DFT results

HSE06 on r2SCAN+rVV10 geometries predicts that monoclinic (P21/c) Hf0.5Zr0.5O2 with Ge on 6.25% of the cation sites (stress-free, one quasi-random Hf15Zr15Ge2O64 cell) (remark: not checked against measurements) has a top of the occupied states relative to that of the polar Pca2_1 phase, anion-aligned of 0.06 eV and a conduction-band offset relative to the polar Pca21 phase (anion-aligned) of -0.26 eV. HSE06 ΔSCF on r2SCAN+rVV10 geometries gives a C atom (in C5HF6O2; bonded to H and 2 C) of reacted hexafluoroacetylacetone (enol) (split into C5HF6O2 (on Hf) and H (on O)) on a-HfO2 (6.7 OH/nm²) (at a coverage of 0.84/nm²) (remark: not checked against measurements; one small patch, and a learned potential made the glass; other products may be lower) a C 1s BE shift from C bonded to H and 2 C in Hhfac vapor of -2.44 eV.